| compound | symmetry | case | method | remark | result |
|---|---|---|---|---|---|
| gas-phase reaction Hf(tBu)Cl3 → HfHCl3 + Me2C=CH2 | - | - | PBE0-D3(BJ) | - | size of the imaginary frequency along the reaction coordinate at the transition state 339 1/cm; breaking C-H bond length in the transition state 1.745 angstrom; breaking Hf-C bond length in the transition state 2.531 angstrom; length of the incipient Hf-H bond at the first-order saddle point 1.841 angstrom |
| quartz (O$_2$Si) | P3$_2$21 | hydrogen–hydrogen defect pair (H$_\text{i}$–H$_\text{i}$), charge -1, spin 1/2, about C2 symmetry, nucleus: Si with 4 O at 1.58 to 1.63 Å, 2.71 Å from the atom with the most spin, mean of 2 alike | r2SCAN on HSE06 geometries | this charge is never the stable one; the isotropic part lacks core polarization | Si-29 contact hyperfine constant -2.54 MHz; anisotropic HF interaction constant b for ²⁹Si (defined by A∥ = a + 2b) -0.46 MHz |
| O vacancy with 2 added H atoms near the amorphous HfO$_2$/amorphous InGa$_3$Zn$_2$O$_8$ interface | - | distance from interface 1 into the amorphous InGa$_3$Zn$_2$O$_8$: 1.4 Å | DFT (r2SCAN) | one site in one model; includes a wider rearrangement of the stack; a lower structure may be missing; the passivant doesn't stay bonded at the defect; not checked against measurements | BE (positive if bound) vs. 2 separate interstitial H 4.9 Å into a-InGa$_3$Zn$_2$O$_8$, E$_F$ set at the a-InGa$_3$Zn$_2$O$_8$ VBM 0.73 eV; E$_b$ (positive = bound) vs. 2 isolated interstitial H atoms 4.9 Å into a-InGa$_3$Zn$_2$O$_8$, E$_F$ at the CBM of a-InGa$_3$Zn$_2$O$_8$ 0.73 eV |
| a-InGaO (In:Ga = 1:2) | - | In atom (bonded to 5 O at 2.05 to 2.26 Å), melt-quench model no. 1, without defects | DFT (r2SCAN) | such values missed their lab check, which had only other elements; a learned potential made the glass | indium-115 quadrupolar coupling C_Q 275 MHz; quadrupolar asymmetry parameter η$_Q$ 0.22 |
| gas-phase dissociation ZrCl2(NEtMe) → ZrCl(NEtMe) + Cl | - | - | B2GP-PLYP-D3(BJ)//ωB97X-D3(BJ) | not checked against measurements; a ground state's spin is unsure | BDE at 0 K 5.46 eV |
| a-In–Ga–Zn–O with cation ratio In:Ga:Zn = 3:2:1 | - | Zn atom (bonded to 4 O and 1 H; to 4 O without the defect; 2.19 Å from the defect) at an O vacancy holding two H (charge +2; as one H on metal and a hydroxyl; the missing O was bonded to 2 In, 1 Ga and 1 Zn; nearest metals Ga at 1.9 Å, Zn at 2.4 Å, In at 2.7 Å, In at 3.0 Å and In at 3.7 Å) | HSE06 on r2SCAN geometries | such values missed their lab check; a learned potential made the glass | ⁶⁷Zn quadrupolar coupling constant C_Q 32.6 MHz |
| CW | P$\bar{6}$m2 | free-standing (11$\bar{2}$0) nanofilm (thickness 0.44 nm), 3 monolayers, 300 K, transport along [0001] | PBEsol on rescaled r2SCAN geometries | not checked against measurements; functionals differ widely on its moments | conductance per unit width in the ballistic limit (Fermi energy shifted by -0.2 eV) 6.28 G₀/nm; conductance per unit width in the ballistic limit (Fermi energy shifted by -0.1 eV) 7.14 G₀/nm; conductance per unit width in the ballistic limit (Fermi energy shifted by +0.1 eV) 5.92 G₀/nm; conductance per unit width in the ballistic limit (Fermi energy shifted by +0.2 eV) 6.31 G₀/nm |
| ZrCp(NMe2)3 adsorbed on bare NiSi(010), in the setting Pnma, whose b is the shortest axis | - | associative (non-dissociative) adsorption at 0.44 nm⁻² | vdW-DF2 | not checked against measurements; the thin slab distorts; the surface is metastable, as it has a lower form | adsorption energy (negative if bound) -0.92 eV |
| the gas-phase dissociative electron attachment e⁻ + InH(OEt) → InH⁻ + OEt | - | - | B2GP-PLYP-D3(BJ)//ωB97X-D3(BJ) | not checked against measurements; a structure keeps a stray imaginary mode | 0 K thermochemical limit for the reaction 1.60 eV |
| clean Pt(111) | - | reaction MoO2Cl2 → MoO2Cl* + Cl* at a full inhibitor layer of aniline (bound by aniline → aniline*; 1.8 per nm²), 10 Pa gas pressure, 1.67 nm² cell | transition-state theory on optB88-vdW//r2SCAN+rVV10 | not checked against measurements; an unconfirmed saddle; with estimated vibrations | log10(k$_{rev}$/s⁻¹) at 400 °C 10.5; log10 of the forward turnover frequency in s⁻¹ at 400 °C, neglecting the reverse reaction 4.2 |
| near-interface regular oxygen atom, a-HfO$_2$ on a-In$_3$GaZn$_2$O$_8$ | - | 4.0 Å into the amorphous In3GaZn2O8 from interface 1, total charge +1, reaction: O-H → H on another O, sought towards the channel's middle | HISS + transition-state theory with a kT/h prefactor | one path at one site in one model; the products have a lower arrangement; not checked against measurements | log10 of the reverse-reaction rate per second with zero-point vibrational energy correction, 125 °C 7.5; log10 of the reverse-reaction rate per second with zero-point vibrational energy correction, 400 °C 10.0 |
| monoclinic β-Ga$_2$O$_3$ (C2/m) with 2.5% of the Ga atoms replaced by Si (9.5×10²⁰ cm⁻³) | - | periodically repeated neutral dopants, site with 4 O neighbors, r2SCAN lattice constants of the pristine host, no SOC | HSE06 on r2SCAN geometries | this method missed its lab check | E$_F$ − E$_V$ 5.104 eV; optical band gap widening 0.968 eV; electron optical effective mass 0.406 m_e; unscreened Drude plasma energy 1.80 eV |